First-principles data

bare silicon (001) surface with a 2×1 reconstruction, gain peak (mostly the Si-H stretch of SiH2 bonded to Cl and Si; the lower in wavenumber of 2 such) in the infrared difference spectrum (after less before, reacting groups only, field normal to the surface, 20 cm-1 line width) of the step SiH3Cl(g) → SiH2Cl* + H* (at the two atoms of one dimer (bare Si and bare Si)), simulation cell of 2.4 nm²
functional: r2SCAN+rVV10
remark: the product may have lower forms
harmonic normal-mode frequency: 2191 cm⁻¹